LAK run on bcc iron finished: net moment = 2.75 μB/atom; vs lab value: saturation moment per atom 2.22 μB (from saturation magnetisation)